Calculations on an O atom (bonded to 2 In, 1 Ga and 1 Zn; 3.04 Å from the defect) at an O vacancy holding one H (charge -1; as H on metal; the missing O was bonded to 2 In and 2 Zn; nearest metals Zn at 1.7 Å, Zn at 1.9 Å, In at 2.4 Å, Zn at 2.5 Å and Ga at 3.2 Å) in amorphous In-Ga-Zn oxide (In:Ga:Zn = 3:1:1) with DFT-r2SCAN (remark: such values missed their lab check; a learned potential made the glass; it may ionize in a larger cell; metals trap two of the electrons, and in HSE06 such forms are almost never as stable as charge +1; includes a lasting rearrangement of the glass) yield a quadrupole coupling C_Q of ¹⁷O of 1.92 MHz and a field-gradient asymmetry η of 0.83.

With HSE06 on r2SCAN geometries, we obtain for a Ga atom (bonded to 5 O; 3.42 Å from the defect) at an O vacancy (charge +2; the missing O was bonded to 3 In; nearest metals In at 2.1 Å, In at 2.2 Å, In at 2.4 Å, Ga at 3.2 Å and In at 3.3 Å) in amorphous InGaZnO4 (remark: such values missed their lab check; a learned potential made the glass) a quadrupole coupling C_Q of ⁷¹Ga of -21.6 MHz.